With rev-vdW-DF2, we obtain for a 2D sheet of HfSn₃S₈ (space group P-3m1) (layer count 2) an ionization potential of 7.07 eV.